| Formula | Space group | Case | Theory | Mean density of states in a window of roughly ±0.2 eV centred on EF [states/eV per atom] |
|---|---|---|---|---|
| SrAuIn2Ge | I4mm, No. 107 | - | rVV10 | 0.288 |
| Al2Si | P4/nmm, No. 129 | with the lattice vectors of Mg2Si | DFT-r2SCAN | 0.485 |